Crystal	Space group	Method	Remark	Result
NaInO2	R-3m	PBEsol	-	crystallographic density Dx 4.642 g/cm3; average nearest-neighbor distance 2.137 Å; lattice parameter a 3.303 Å; lattice constant c 19.29 Å; average Na-site bond length (2 nearest neighbors) 2.115 Å
Sn3PbO8	Immm	PBEsol	doubtful: the cell and its end members may not have kept one structure	E_mix (ref. PbO2 and SnO2, both P42/mnm) 11.39 meV/atom